DFT results

HSE06 gives Mn incorporated on the Sn site (Mn$_{Sn}$) in amorphous Zn$_{20}$Sn$_{20}$O$_{60}$ (remark: this method missed its lab check; a learned potential made the glass; only 3 of 6 sites gave a value) a standard deviation over sites of the vertical level above valence band (charge +1 to 0) of 0.66 eV.
r2SCAN with HSE06 band edges predicts that Co incorporated on the Ta sublattice (Co$_{Ta}$) in M-YTaO$_{4}$ has a unpaired electrons (charge +2) of 4.
r2SCAN+rVV10 with HSE06 band edges gives monolayer Bi2Se3 on Zr(0001) (remark: the sheet didn't stay whole; this method failed a lab check: a barrier's change between two contacts, against spectra) an electron barrier of -0.662 eV.
HSE06+SOC predicts that electrons in CaPtGe2 (space group Immm) has a Seebeck coefficient at 900 K (doping 1e+21 per cm³) of -6 μV/K.
r2SCAN shifted to the HSE06 gap+SOC predicts that Cs$_{2}$PdPo$_{2}$ (space group Immm) has a direct absorption at 589 nm of 32 per μm.
r2SCAN gives gold-197 Mössbauer spectra of Ca$_{4}$AuIn (space group C2/c) a quadrupole splitting (Au) of 1.85 mm/s, a field gradient Vzz (Au) of 17.1 ×10²¹ V/m² and a field gradient's asymmetry (Au) of 0.33.
r2SCAN+SOC predicts that V2FePd8 (space group C2/m) has a magnetic anisotropy constant of 0.22 MJ/m³ and a magnetic anisotropy energy of 0.074 meV per magnetic atom.
r2SCAN+U gives RbHg2UI6 (space group R-3) a field gradient Vzz (Hg) of 2.61 ×10²¹ V/m² and a field gradient's asymmetry (Hg) of 0.00.
r2SCAN gives Ti$_{6}$Ru$_{5}$Ir (space group Immm) a field gradient Vzz (Ir) of 3.85 ×10²¹ V/m², a field gradient's asymmetry (Ir) of 0.14, a quadrupole coupling size (Ir) of 76.1 MHz and a highest NQR line (Ir) of 38.1 MHz.
r2SCAN gives amorphous Fe$_{74}$B$_{16}$W$_{10}$ (remark: a learned potential made the glass) a Young's modulus of 152.594 GPa.
r2SCAN+rVV10 gives a Zn(0001) coating on rutile-type TiO$_{2}$(110) (remark: this method failed a lab check: a work of adhesion's change between two substrates) a work of separation of 0.61 J/m², a work of adhesion (at most twice the metal's surface energy) of 0.61 J/m² and a contact angle of 87 degrees.
r2SCAN+U+rVV10 predicts that Ni$_{3}$O(OH)$_{4}$ (space group P$\bar{3}$m1) has a Curie Weiss temperature of -103 K.